{"compound": "4H-tin disulfide", "system": "Re substituting for Sn, on 1 of 8 sublattice sites", "method": "PET-OMat-S (machine-learned potential)", "remark": "doubtful: it includes the strain energy of another functional's geometry", "substitutional energy [eV]": 0.89}
{"compound": "Hf₃Zr₃CN₅", "space_group": "No. 25", "method": "HSE06", "density of states within about 0.4 eV of the Fermi energy [states/eV per atom]": 0.224}
{"compound": "V₂Sn₃Se₁₀", "space_group": "No. 12", "system": "isolated sheet, thickness 1 layer", "method": "rVV10", "net magnetic moment μ [μB/atom]": 0.10}
{"compound": "La₂ZnGa₃Al₄", "space_group": "No. 115", "system": "Hg substituting for Ga (5-fold site), on 1 of 12 sublattice sites", "method": "r2SCAN", "substitutional energy [eV]": 0.04}